Computed values

K3Co2F7 (C2)
functional: r2SCAN+U and HSE06
remark: signs depend on the cell's orientation
d14: -0.1 pC/N
d16: -0.2 pC/N
d21: -0.1 pC/N
d22: 0.3 pC/N
d23: -0.1 pC/N
d25: -0.3 pC/N

Ba3Hf2MoO9 (C2/m)
functional: r2SCAN+U
remark: without LO-TO splitting
highest-frequency Γ mode without LO–TO splitting: 798 cm^-1

ordered CuGaTe0.5S1.5 (C2), electron carriers
functional: HSE06+SOC
max. power factor/τ (Seebeck magnitude ≥ 100 μV/K, T = 900 K): 8.5 ×10¹⁰ W/(m K² s)

Bi(CO3)F (P-62m), electron carriers
functional: r2SCAN+SOC
peak relaxation-time-normalized power factor at 300 K: 5.8 ×10¹⁰ W/(m K² s)
peak relaxation-time-normalized power factor at 600 K: 16 ×10¹⁰ W/(m K² s)
peak relaxation-time-normalized power factor at 900 K: 24 ×10¹⁰ W/(m K² s)